First-principles data

[LAK on r2SCAN geometries] amorphous InGaZnO4 with a low mass density of 4.75 g cm⁻³, O atom (of those within 4 Å) whose 1s level changes most at an O vacancy holding two H (charge 0) (remark: such values missed their lab check; a learned potential made the glass): mean absolute nuclear quadrupole coupling constant C_Q of oxygen-17 across 8 sites = 3.76 MHz, minimum absolute nuclear quadrupole coupling constant C_Q of oxygen-17 among 8 sites = 2.18 MHz, greatest magnitude of C_Q = e²qQ/h for ¹⁷O among 8 sites = 4.90 MHz, ¹⁷O C_Q magnitude std. dev. (1σ, 8 sites) = 1.06 MHz